BiTa₇O₁₉ in P6̄c2, #188
functional: hybrid DFT (HSE06)
calculated lowest direct bandgap: 4.50 eV
calculated band gap including spin-orbit coupling: 4.07 eV
calculated density: 8.82 g/cm3
energy above the convex hull of competing phases: -7 meV per atom